Computed values

With rev-vdW-DF2, we obtain for substitutional Zr at the Co site 1.9 Å below the Co/Si-terminated CoSi2(110) surface (structural relaxation displaces zirconium from the site) (remark: a host atom moved far off its site) a h_Zr above the clean-surface top atomic plane of -0.68 angstrom, a Zr off-centering distance of 1.25 angstrom, a shortest Zr–Si distance of 2.71 angstrom, a shortest Zr–Co distance of 3.26 angstrom, a net Bader charge of Zr of 1.32 e and a max. host atom displacement of 1.35 angstrom.